Simulation summary

According to ωB97X-D3(BJ), gaseous MgH(NEt2)⁻ (doublet, anion of: (diethylamido)hydridomagnesium) (remark: the ion is at best metastable) has a Hirshfeld atomic charge of Mg of -0.09 e, a Hirshfeld (stockholder) charge of the terminal H directly attached to the central Mg of -0.32 e, a net Hirshfeld charge on the diethylamide ligand of -0.60 e, a Hirshfeld spin density on Mg of 0.83, a Hirshfeld ρ_s of the terminal H at the central Mg of 0.06 and an integrated Hirshfeld spin density on the diethylamido ligand of 0.11.

At the r2SCAN level, N substituting for O near the a-HfO₂/a-In₃GaZn₂O₈ interface (layer: amorphous In₃GaZn₂O₈, distance from interface 1: 2.6 Å, bonded atoms: 3 In + 1 Zn) (remark: one site in one model; shallow levels aren't counted; includes a wider rearrangement of the stack; a more oxidized form may be more stable; its depth differs with its charge) shows a stable charge state at the VBM of amorphous In₃GaZn₂O₈ of 5 e and an equilibrium defect charge in the n-type limit, E_F = E_C of amorphous In₃GaZn₂O₈ of -1 e.

According to HSE06, a defect pair of a P atom occupying a Si lattice site and an Y atom occupying a Hf lattice site in zircon-type HfSiO₄ (charge +1, spin 1/2, about Cs symmetry, nucleus: Si with 4 O at 1.59 to 1.69 Å, 1.69 Å from the atom with the most spin) has a spin density integrated over the atom's Voronoi cell of -0.015 electrons, a l = 0 projected spin population in the atom's PAW sphere of -0.003 electrons, a p-orbital spin population in the atom's PAW sphere of -0.010 electrons and a d-projected spin magnetization within the atom's PAW sphere of -0.004 electrons.

At the r2SCAN level, hexagonal WC (P6̄m2, no. 187) (WC-type, (112̄2)[1̄1̄23] shear, other stress components relaxed) (remark: this method missed its lab check) shows a τ_ideal (true shear stress, first peak) of 78.0 GPa and a ratio of ideal shear strength to shear modulus of 0.235.

According to LC-ωPBE-D3(BJ)/SMD//B3LYP-D4, the aqueous cleavage of the Zr-O bond of Zr(OH)3-OZr(OH)3 (a cluster model of ZrO2) by F⁻ (2 further explicit waters, etchant at 1 mol/L, a path on which the metal first binds the new group) (remark: this method missed its lab check; includes the metal's uptake of water; the metal may hold too few waters; forms with a further bridge, which can be much lower, were left out) has a Gibbs free energy of association of the separated reactants into the reactant complex at 25 °C of -32.5 kJ mol⁻¹, a first transition-state free energy referenced to the reactants at infinite separation (zirconium–fluorine bond formation, 25 °C) of -16.0 kJ mol⁻¹, a Gibbs free energy at 25 °C of intermediate Int1 (after the metal binds a new ligand other than water, before bond cleavage) referenced to the infinitely separated reactants of -77.1 kJ mol⁻¹, a Gibbs free energy of the second transition state (H transfer) relative to the separated reactants at 25 °C of -32.9 kJ mol⁻¹, a Gibbs energy of the 2nd intermediate with respect to the infinitely separated reactants at 25 °C (bond retained, new group other than water coordinated to the metal) of -80.0 kJ mol⁻¹ and a Gibbs free energy change from the isolated reactants to transition state 3 (zirconium–oxygen bond scission) at 25 °C of -27.1 kJ mol⁻¹.

At the ωB97M-V/C-PCM//B3LYP-D4 with no outer waters level, the substitution of NO₃⁻ for H₂O in aqueous [V(H₂O)₆]³⁺ to form [V(NO₃)(H₂O)₅]²⁺ (ligand, in any protonation state: nitrate) (remark: the same calculation in ωB97M-V/SMD missed its lab check) shows a log10 of the complex formation constant at 25 °C of 10.5.

At the r²SCAN-D4/SMD//B3LYP-D4 level, the aqueous reaction S(O)2(OH)(OOH) + Si(OH)3(GeH3) → H2SO4 + Si(OH)3(OGeH3) (undissociated molecules at 1 mol/L in pure water, no explicit solvent) (remark: checked against only a few measurements) shows a ΔG of reaction (25 °C) of -474.9 kJ mol⁻¹.

According to G0W0@ωB97X-D3(BJ)//ωB97X-D3(BJ), gaseous W(tBu)Cl5 (name: (tert-butyl)pentachlorotungsten) (remark: not checked against measurements) has an E_B of occupied level 7 (numbered from the HOMO, degenerate levels grouped) of 12.4 eV, an E_B of occupied level 8 (numbered from the HOMO, degenerate levels grouped) of 12.6 eV, an E_B of occupied level 9 (numbered from the HOMO, degenerate levels grouped) of 12.9 eV, an E_B of occupied level 10 (numbered from the HOMO, degenerate levels grouped) of 13.4 eV, an E_B of occupied level 11 (numbered from the HOMO, degenerate levels grouped) of 13.6 eV and an E_B of occupied level 12 (numbered from the HOMO, degenerate levels grouped) of 13.8 eV.

At the r2SCAN level, O-site Cl in amorphous In-Zn mixed oxide ([In]:[Zn] = 5:1) (in place of an O atom that had three In neighbors at 2.04, 2.07 and 2.11 Å, Fermi level at the bottom of the conduction band, with 1/2 Cl₂ and 1/2 O₂ as references) (remark: a learned potential made the glass; not checked against measurements; one site in one model; it settled at another place or with other bonds) shows a formation energy at charge +1 of 0.00 eV.

At the HISS level, a carbon dangling bond (three silicon neighbors) with added hydrogen near the interface between SiO₂ and the polar faces of 4H-SiC (model 3) (0.9 Å deep in 4H-SiC, interface 2, C-face (0001̄) 4H-SiC/SiO₂) (remark: one site in one model; a lower structure may be missing; the same calculation in HSE06 missed its lab check) shows a dissociation energy for release of a free H atom, defect charge q = 0 in both initial and final states of 4.49 eV, a binding energy relative to an isolated H atom (positive if bound) with the Fermi level at the 4H-SiC valence band maximum of 4.49 eV, an E_bind(H) (isolated-atom reference, exothermic positive, E_F at midgap of 4H-SiC) of 4.49 eV and a binding energy with respect to free atomic hydrogen for a Fermi level at the 4H-SiC conduction-band edge (positive means favourable) of 3.04 eV.

At the r2SCAN level, an O atom (bonded to 2 Ga and 1 Zn; 3.69 Å from the defect) at interstitial H (charge -1; as H on metal; nearest metals Zn at 1.8 Å, Zn at 1.8 Å, Zn at 2.6 Å, Zn at 2.8 Å and Zn at 2.8 Å) in amorphous Ga-Zn mixed oxide with a molar Ga-to-Zn ratio of 1:5 (remark: such values missed their lab check; a learned potential made the glass; usually not the lowest form at this charge; the sign means little, as η is near 1) shows a C_Q(¹⁷O) of 5.19 MHz and a quadrupole asymmetry parameter η of 0.91.

At the r2SCAN level, a defect pair of a B atom occupying a Si lattice site and a Cl atom occupying a C lattice site in 4H-SiC (4H polytype, charge +1, C1 symmetry, atom: the defect's B, with 3 C as neighbours) shows an Einstein wavenumber ν̃_E in the stiffest direction with the remaining atoms held fixed of 743 cm⁻¹, a single-atom vibrational frequency along the axis of intermediate stiffness with all other atoms frozen of 727 cm⁻¹ and an Einstein wavenumber along the softest principal axis (all other atoms fixed) of 561 cm⁻¹.

At the r2SCAN level, a Sb interstitial defect in orthorhombic Ni₂Si (Pnma, no. 62) (remark: not checked against measurements; it pushes an atom of Si off its site) shows an E_sol(Sb) vs. bulk Sb of 5.65 eV.

At the transition-state theory on r²SCAN+rVV10 with rev-vdW-DF2's prefactor level, a single Pb adatom on bare RuAl(110) (remark: this method missed its lab check on barriers; the program warned about an electronic state; the slab's magnetism may be an artefact) shows an adatom hop rate per path along the second-easiest diffusion direction at 25 °C of 560 s⁻¹, an adatom hop rate per path along the second-easiest diffusion direction at 100 °C of 51000 s⁻¹, an adatom hop rate per path along the second-easiest diffusion direction at 250 °C of 8.7e+06 s⁻¹ and an adatom hop rate per path along the second-easiest diffusion direction at 400 °C of 1.5e+08 s⁻¹.

According to HSE06, low-density amorphous InGaZnO₄ (4.75 g/cm³) with an O vacancy (O site adjacent to 3 × In, average of 3 such sites) (remark: a learned potential made the glass; not checked against measurements; the RPA puts such levels lower in energy) has a transition level ε(2+/0) measured down from the CBM of 0.42 eV.

At the harmonic transition-state theory on optB88-vdW//rev-vdW-DF2 level, AlH(CH₃)₂* ⟶ AlH(CH₃)* + CH₃* on Al/Co-terminated CoAl(110) with a CH₂CHCH₂ areal density of 3.3 per nm² (in-plane cell area 0.91 nm²) (remark: the same calculation in rev-vdW-DF2 missed its lab check on clean surfaces' barriers; the saddle has no imaginary mode on a rigid slab; the barrier may be too low, as DFT didn't follow the whole path) shows a decadic logarithm of the forward rate coefficient in s⁻¹ at 200 °C of 0.0, a decadic logarithm of the forward rate coefficient in s⁻¹ at 300 °C of 2.2, a decadic logarithm of the forward rate coefficient in s⁻¹ at 400 °C of 3.7, a log10 of the reverse rate coefficient in s⁻¹ per surface site at 300 °C, for unit coverages of the reacting species of -3.7 and a log10 of the reactive sticking probability at 300 °C, assuming no blocking by the layer of 0.0.

At the rev-vdW-DF2 level, an ordered monolayer of the carboxylic acid C7H5F9O2 (R-COOH → RCOO* + ½ H2, R = 1H,1H,2H,2H-perfluorohexyl) on unmodified nickel (111) (2.75 molecules/nm², 1 per cell) (remark: this kind of calculation missed its lab check; such tilts were far too large) shows a cant angle of the chains from the surface normal of 54 °.

At the LAK on r²SCAN geometries level, a Zn atom (neighbours O at 1.90, 1.95 and 2.04 Å; nearest metal Ga at 2.68 Å; 2.38 Å from the defect) at an O vacancy (charge +1; the missing O was bonded to 2 Ga and 1 Zn; nearest metals Ga at 1.6 Å, Ga at 2.0 Å, Zn at 2.4 Å, Zn at 3.1 Å and Zn at 3.2 Å) in amorphous Ga-Zn mixed oxide with a molar Ga-to-Zn ratio of 1:1 (remark: not checked against measurements; a learned potential made the glass; the isotropic part lacks core polarization; this form is never the stable one in HSE06) shows an isotropic ⁶⁷Zn hyperfine coupling constant of 130 MHz, a ⁶⁷Zn hyperfine coupling A_xx (smallest-magnitude principal value) of 116 MHz, an intermediate-magnitude principal value of the ⁶⁷Zn hyperfine tensor of 120 MHz and a principal ⁶⁷Zn HFCC (largest in magnitude) of 154 MHz.

At the rev-vdW-DF2 level, Ir(Me-amd)(CO)2 adsorbed on Ir(111) precovered with 11.2 Al per nm² (1.61 nm² cell, Me-amd: N,N'-dimethylacetamidinate) (remark: this method missed its lab check on clean surfaces; the surface itself rearranges; an adsorbed state may be short-lived; the search may have missed a lower arrangement of the layer) shows a ΔE_ads (negative for stable adsorption) of -4.07 eV.

At the r²SCAN+rVV10 level, the etch step (*N)2SiF2 + HF(g) + NH3(g) → (*N)SiF3 + *NH + NH3(g) (HF breaking the Si-N back bond, with NH3 as the proton's relay; once the site has reacted with 1 HF) on beta-Si₃N₄ (101̄0) surface bearing 4.5 NH₂ and 4.5 NH per nm² (surface area of 1.32 nm² per cell) (remark: not checked against measurements; a proton is already shared or passed in the adsorbed state) shows a total binding energy of the two co-adsorbed molecules before reaction (negative if bound) of -1.61 eV.

At the PBEsol ΔSCF on HSE06 geometries level, an O atom (bonded to 1 Si at 1.62 Å, 1 Hf at 2.14 Å and 1 Zr at 2.22 Å; 2.6 Å from the defect's centre; at the interface) at an O vacancy with added N (charge -1; 0.3 Å into the orthorhombic Hf0.5Zr0.5O2 from the interface) in a stack of orthorhombic Hf₀.₅Zr₀.₅O₂(100)/amorphous SiO₂ stack (remark: atoms' shifts narrowly missed their lab check; one small model of the interface; the alloy is an ordered stand-in) shows an O 1s core-level binding-energy shift relative to the mean line inside the defect-free orthorhombic Hf₀.₅Zr₀.₅O₂ of 0.17 eV, an initial-state part of the O 1s shift relative to the mean line inside the orthorhombic Hf₀.₅Zr₀.₅O₂ without the defect of -0.52 eV and an O 1s final-state shift relative to the mean line of the defect-free orthorhombic Hf₀.₅Zr₀.₅O₂ interior of 0.69 eV.

At the G0W0@ωB97X-D3(BJ)//ωB97X-D3(BJ) level, gaseous MoO2H(iPr-amd) (name: (N,N'-diisopropylacetamidinato)hydridodioxomolybdenum) (remark: not checked against measurements) shows an E_B of occupied level 1 (numbered from the HOMO, degenerate levels grouped) of 8.7 eV, an E_B of occupied level 2 (numbered from the HOMO, degenerate levels grouped) of 10.0 eV, an E_B of occupied level 3 (numbered from the HOMO, degenerate levels grouped) of 10.4 eV, an E_B of occupied level 4 (numbered from the HOMO, degenerate levels grouped) of 11.0 eV, an E_B of occupied level 5 (numbered from the HOMO, degenerate levels grouped) of 11.6 eV and an E_B of occupied level 6 (numbered from the HOMO, degenerate levels grouped) of 11.9 eV.

According to ωB97X-D3(BJ), the vapor-phase conversion of Zn(C₂H₅)₂ and NH₂ into Zn(CH₃CH)(C₂H₅) and NH₃ by an abstraction mechanism has a partial atomic charge (Hirshfeld) on Zn in product 1 of 0.45 e, a length of the new nitrogen–hydrogen bond in the second reaction product of 1.01 Å, a Mayer bond index for the N-H bond formed in the second product of 1.00 and a q_Hirshfeld(N) in product 2 of -0.33 e.

At the r2SCAN level, a Ga atom (bonded to 4 O; 3.99 Å from the defect) at an O vacancy holding two H (charge 0; as two H on metals; the missing O was bonded to 2 Ga and 2 Zn; nearest metals Zn at 1.7 Å, Ga at 2.0 Å, Ga at 2.2 Å, Zn at 2.4 Å and Zn at 3.5 Å) in amorphous Ga-Zn mixed oxide with a molar Ga-to-Zn ratio of 2:1 (remark: not checked against measurements; a learned potential made the glass; with the core hole its sign may differ) shows an initial-state Ga 1s core-level binding energy shift relative to the Ga average in the defect-free film of 0.22 eV and a defect-induced initial-state shift in the Ga 1s binding energy of the same atom of -0.06 eV.

At the r²SCAN + T-matrix level, a Zr atom occupying an Al lattice site in AlSb (q = +1) (remark: not checked against measurements; the defect's scattering is probably a little low; a charged defect's resonance can depend on the cell's size) shows a frequency of the lowest phonon-scattering resonance, sharp or broad, determined from scattering phase shifts of 1.5 THz.

At the r2SCAN level, a Ga atom (bonded to 5 O; 3.91 Å from the defect) at interstitial H (charge -1; as H on metal; nearest metals Ga at 1.6 Å, Ga at 2.1 Å, In at 2.9 Å, Ga at 3.0 Å and Ga at 3.0 Å) in amorphous In-Ga mixed oxide with a molar In-to-Ga ratio of 1:5 (remark: such values missed their lab check; a learned potential made the glass; usually not the lowest form at this charge) shows a ⁷¹Ga C_Q of 13.4 MHz and a quadrupole asymmetry parameter η of 0.61.

At the HSE06 + one-dimensional multiphonon theory level, Fe on Y's site in cubic Y2O3 (Ia-3) (on the Y site with 6 O neighbours at a mean 2.28 Å, net spin 4 μB at charge +1 and 5 μB at charge 0) (remark: the host also self-traps holes; such values missed their lab check badly, and real capture can be far faster) shows a hole-capture cross section of the 0 charge state at 300 K, direct multiphonon process of 1.3e-15 cm², a hole-capture cross section of the 0 charge state at 150 K, direct multiphonon process of 2.1e-15 cm², a hole-capture cross section of the 0 charge state at 450 K, direct multiphonon process of 9.7e-16 cm², a hole capture coefficient C_p at 300 K by direct multiphonon capture, initial charge state 0 of 9.2e-09 cm³/s and an activation energy of the hole capture cross section near 300 K for charge state 0 of -0.02 eV.

According to HSE06 on r²SCAN geometries, chlorine-doped GeO₂ in the rutile (P42/mnm) structure (Cl on 2.08% of O sites, 1.5×10²¹ Cl atoms per cm³) (without spin-orbit coupling, periodic arrangement of neutral dopant atoms, undoped bulk r2SCAN cell dimensions) (remark: not checked against measurements) has a Fermi energy above the conduction band edge for jellium doping of the pure host to the same electron density of 1.353 eV.

At the PBEsol on rescaled r²SCAN geometries level, a single N atom inserted into amorphous Ta₅₀N₃₂O₁₈ (mean across simulation boxes, uncorrected for zero-point motion) (remark: not checked against measurements; a cell of the glass isn't fully settled; the settled glass's own saddles weren't calculated, which makes the barrier unsure; an unconverged hop may be higher; exchange with the host's own atoms wasn't searched, and may be easier; for H in metallic glasses such barriers are mostly above the measured ones; a learned potential made the glass) shows an activation energy of permeability (per atom, from N₂ gas) of 0.12 eV.

At the HSE06 level, interstitial H near the SiO₂/Si(111) interface (3.4 Å from interface 1 on the amorphous SiO₂ side, Fermi level at the Si VBM, H₂ molecules as reference, 1 O neighbours (q = +1), 1 Si neighbours (q = -1)) (remark: one site in one model; not checked against measurements) shows a formation energy of the defect with charge q = +1 of 0.43 eV.

According to ωB97X-D3(BJ), the gas-phase protolysis MoH(CH3O)Cp2 + CH3OH → Mo(CH3O)2Cp2 + H2 has a reaction entropy ΔS_r (298 K, 1 bar) of -54.8 J/(mol K) and a ZPE contribution to the enthalpy of reaction of -18.6 kJ mol⁻¹.

At the r2SCAN level, a defect pair of a Nb atom occupying a W lattice site and a H interstitial defect in tungstenite (WS₂) (P6₃/mmc, no. 194) (2H polytype, at the measured lattice, charge 0, C2v symmetry, local vibrational mode: the 3rd highest of 5) shows a harmonic frequency of 760 cm⁻¹ and a harmonic frequency with the defect's H replaced by D of 551 cm⁻¹.